DFT results

## In2GaBP4 (Pm)
GW (G0W0@HSE06) results
theoretical widest gap near the Fermi level: 1.032 eV
theoretical gap between filled and empty levels: 1.032 eV

## Ta2Co2Al (P4/mbm), (100)-oriented surface, 10.2 Å slab
r2SCAN results
work function: 4.2 eV

## A15 Nb3Ge (Pm-3n), Y substituting for Nb, 1 in 24
r2SCAN+SOC results
remark: doubtful: the average over energy may be far from the value at the Fermi level itself, and can even change the other way
density of states within about 0.4 eV of the Fermi level: 0.979 states/eV per atom

## InSiTe3 (P-31m), cobalt substitutional on indium (CoIn), substituted fraction x = 1/6
r2SCAN+rVV10 results
lattice constant a: 7.011 Å
lattice constant c: 7.249 Å
mean distance from the doped site to its 6 nearest neighbours: 2.667 Å
change in volume per atom: -2.114 %

## KHBr2 (I4/mcm), (100)-oriented surface, 10.9 Å slab
LDA results
ionization potential: 6.9 eV

## ScCuGa2 (P4/mmm), titanium substitutional on scandium (TiSc), substituted fraction x = 1/8
HSE06 results
density of states within about 0.4 eV of the Fermi level: 0.393 states/eV per atom

## NiSe, (110)-cut slab, t ≈ 9 Å, outermost Se atoms replaced with S
HSE06 results
work function: 5.0 eV

## ZrMo3C2N2 (C2/m), (010)-oriented surface, 5.9 Å slab
HSE06 results
theoretical band gap: 0.0 eV